First-principles data

formula; system; method; remark; vertical photoluminescence energy for electron capture at charge +3 [eV]; vertical absorption energy for exciting an electron from the defect at charge +2 to the conduction band [eV]; vertical emission energy for radiative hole capture at charge state +2 [eV]; E_abs for hole photoemission to the valence band from q = +3 (vertical) [eV]
zinc-blende SiC; silicon self-interstitial, net magnetization 1 μB (q = +3), 2 μB (q = +2); HISS; "the spin is unsure; depends on the cell's size; such values missed their lab check"; 0.40; 0.68; 2.08; 2.35